DFT (PBEsol) run on PbGeN6Br2 (Pm) finished: maximum phonon frequency at Γ (simulation cell) = 2180 cm⁻¹
rev-vdW-DF2 run on Zn2AuTi (F-43m), (110) face, 6.6 Å film finished: work function = 4.68 eV
HSE06 hybrid DFT run on InSc6S4 (P21/m), neutral In self-interstitial, 44-atom cell, from the pure elements (remark: doubtful: it includes the strain energy of another functional's geometry) finished: E_f = 3.59 eV
r2SCAN meta-GGA run on In3Zn2 (P4/mbm), (100) face, 7.2 Å film finished: electronic DOS in a window of about ±0.2 eV centered on the Fermi energy = 0.329 states/eV per atom